{"compound": "TiVO4", "space_group": "Imm2", "system": "(010) facet, 3.8 Å thin film", "method": "DFT-HSE06", "remark": "doubtful", "max. atomic spin moment ms [μB]": 0.767}
{"compound": "NbMnPt14", "space_group": "P4/mmm", "system": "neutral v_Pt (site 2 of 5), 32-site supercell", "method": "DFT-HSE06", "D(E) averaged from about 0.4 eV below to about 0.4 eV above EF [states/eV per atom]": 0.647, "spin polarisation in the vicinity of the Fermi level [%]": -8.63, "max. atomic spin moment ms [μB]": 4.358}
{"compound": "NbNi3", "space_group": "R-3m", "system": "(0001) facet, 12.8 Å thin film", "method": "DFT-r2SCAN", "D(E) averaged from about 0.2 eV below to about 0.2 eV above EF [states/eV per atom]": 0.460}
{"compound": "Sr2Pd4SnSb3", "space_group": "P-4m2", "system": "neutral O_i, 30 atoms per supercell, pure elements as reference", "method": "MACE-MPA-0 (machine-learned potential)", "formation energy E_f [eV]": -2.16}